Computed values

| Formula | Symmetry | System | Theory | B_0 [GPa] |
|---|---|---|---|---|
| LuCuSb2 | P4/nmm, No. 129 | - | r2SCAN | 78 |
| PbMnO(BO3) | Pnma, No. 62 | - | r2SCAN+U | 65 |
| ScTiW2B6 | Amm2, No. 38 | - | r2SCAN | 284 |
| BaICl | Pnma | - | r2SCAN+rVV10 | 32 |
| Tl2PbO2 | Pna21, No. 33 | - | r2SCAN+rVV10 | 24 |
| ZrNi3Au2 | P63mc, No. 186 | without spin polarization | r2SCAN | 190 |
| cubic Laves phase HfW2 | - | - | PBE | 220 |
| Ti3AlC4 | Immm, No. 71 | - | r2SCAN | 236 |
| Tl3ScO3 | P21/m, No. 11 | - | r2SCAN+rVV10 | 30 |
| LaPaO4 | I41/amd, No. 141 | - | r2SCAN+rVV10 | 199 |
| Fe2Se3S | Pm | - | r2SCAN | 131 |
| SrAg2Si2 | I4/mmm, No. 139 | - | r2SCAN | 78 |
| RbRu2GeAs | I4mm, No. 107 | - | r2SCAN | 40 |
| gadolinium tantalate (GdTaO4) | P2/c, No. 13 | - | PBE | 136 |
| ScSCl | F-43m, No. 216 | without spin polarization | r2SCAN+rVV10 | 31 |
| Sc2MgGa2 | P4/mbm | - | r2SCAN | 76 |